Simulation summary

formula	symmetry	system	theory	remark	result
Fe₆Ge₄Mg (0001)	No. 166	film thickness 6.5 Å	DFT (r2SCAN)	-	mean distance to the nearest neighbour 2.564 Å; distance between the film's outermost nuclei 5.470 Å; shortest distance between two atoms 2.525 Å
PtGaS	P21	(001) surface, 8.4 Å film	rev-vdW-DF2	doubtful	work function 5.13 eV
BiGaSr (1 1 0)	No. 62	film thickness 8.4 Å	r2SCAN+SOC	-	density of states within about 0.2 eV of the Fermi level 0.251 states/eV per atom
Hf₅MoN₆ (101̄0)	No. 189	film thickness 13.8 Å	DFT (r2SCAN)	-	work function 3.91 eV
Au₄In₃Pd₂ (0 0 1)	No. 15	film thickness 5.1 Å	DFT (r2SCAN)	-	work function 4.55 eV
GaNbPd (1 1 0)	No. 107	film thickness 8.2 Å	HISS	doubtful: it includes the strain energy of another functional's geometry	surface energy 1.99 J/m²
PtAg8	I4/mmm	(001) surface, 8.0 Å film	SOGGA	doubtful: it includes the strain energy of another functional's geometry	surface energy 1.33 J/m²
FeNi₃Pt₃ (112̄0)	No. 160	film thickness 5.3 Å	DFT (PBEsol)	-	magnetic moment 0.87 μB per atom
NbMoSn4	I4/mcm	-	DFT (PBEsol)	-	density of states within about 0.4 eV of the Fermi level 0.592 states/eV per atom; shear modulus (Hill average) 67.61 GPa; Young's modulus (Hill average) 170.2 GPa; elastic constant C11 198.2 GPa; elastic constant C12 63.46 GPa; elastic constant C13 75.70 GPa
Al₂CuNi₂Ti (0 1 0)	No. 38	film thickness 8.5 Å	DFT (r2SCAN)	-	surface energy 1.58 J/m²
BeMgP₄Pb₂	No. 82	-	DFT (LDA)	-	volume 22.5 Å³ per atom
Ga₃In₄SeTe₆	No. 2	neutral interstitial In (Inᵢ), supercell size: 28 atoms	DFT (r2SCAN)	-	density of states within about 0.4 eV of the Fermi level 0.391 states/eV per atom
double perovskite Ca₂CoO₆Te (0 1 0)	-	film thickness 8.4 Å	DFT (r2SCAN)	-	largest spin moment on one atom 2.750 μB
Tl4Ga4S6TeSe	Cm	-	DFT (r2SCAN)	-	energy of mixing from Tl2Ga2S3Te and Tl2Ga2S3Se in the Pm structure 1.853 meV/atom
Al₄HfTi₂	No. 139	In incorporated on the Al sublattice (In_Al), substituted fraction x = 1/16	hybrid DFT (HSE06)	-	substitution energy 0.66 eV
Pb₂S₃Sn (0 0 1)	No. 71	film thickness 6.2 Å	DFT (PBEsol)	-	surface energy 0.56 J/m²